{"formula": "HfTiSi2", "sg": "Pmn21", "case": "(100) surface, 5.6 Å film", "xc": "PET-OMat-S (machine-learned potential)", "specific surface energy [J m-2]": 1.82}
{"formula": "rhombohedral C3Si5", "sg": "R3m", "case": "(11-20) surface plane, 6.4-Å-thick slab", "xc": "DFT-r2SCAN", "remark": "doubtful: it includes the strain energy of another functional's geometry", "specific surface energy [J m-2]": 1.62}
{"formula": "AgCoAl", "sg": "I4mm", "case": "(110) surface, 10.2 Å film", "xc": "DFT-r2SCAN", "specific surface energy [J m-2]": 1.69}
{"formula": "rock-salt tin monoarsenide", "sg": "Fm-3m", "case": "(110) surface plane, 6.1-Å-thick slab", "xc": "MACE-MPA-0 (machine-learned potential)", "specific surface energy [J m-2]": 0.51}
{"formula": "trigonal CSi2", "sg": "P-3m1", "case": "(10-10) surface plane, 8.3-Å-thick slab", "xc": "DFT-PBEsol", "specific surface energy [J m-2]": 1.39}
{"formula": "orthorhombic TiTaAl4 intermetallic", "sg": "Amm2", "case": "(010) surface plane, 7.8-Å-thick slab", "xc": "DFT-PBE", "remark": "doubtful: it includes the strain energy of another functional's geometry", "specific surface energy [J m-2]": 1.75}
{"formula": "Al5GaN6", "sg": "P31m", "case": "(10-10) surface, 14.1 Å film", "xc": "DFT (LDA)", "remark": "doubtful: it includes the strain energy of another functional's geometry", "specific surface energy [J m-2]": 2.55}
{"formula": "orthorhombic Hf2NbTi2C5 (hafnium niobium titanium carbide)", "sg": "Imm2", "case": "(010) surface plane, 4.5-Å-thick slab", "xc": "DFT-PBEsol", "specific surface energy [J m-2]": 2.01}
{"formula": "cubic MoIr3 intermetallic", "sg": "Pm-3m", "case": "(111) surface plane, 4.4-Å-thick slab", "xc": "PET-MAD-S 1.6 (machine-learned potential)", "specific surface energy [J m-2]": 2.52}
{"formula": "Al2PSb", "sg": "R3m", "case": "(11-20) surface, 4.1 Å film", "xc": "DFT-PBEsol", "specific surface energy [J m-2]": 0.55}
{"formula": "orthorhombic IrPtSi2 (iridium platinum silicide)", "sg": "Pmc21", "case": "(010) surface plane, 6.0-Å-thick slab", "xc": "PET-OMAD-S (machine-learned potential)", "specific surface energy [J m-2]": 2.09}
{"formula": "rhombohedral silver aluminum ditelluride", "sg": "R-3m", "case": "(11-20) surface plane, 8.2-Å-thick slab", "xc": "DFT-r2SCAN", "remark": "doubtful: it includes the strain energy of another functional's geometry", "specific surface energy [J m-2]": 0.10}